Calculated properties

* Ge3Ga2S6 in R3m: LDA DOS within ~0.4 eV of EF 0.214 states/eV per atom
* GaAl2P2As in P3m1: PBEsol formation energy per atom -0.47 eV atom⁻¹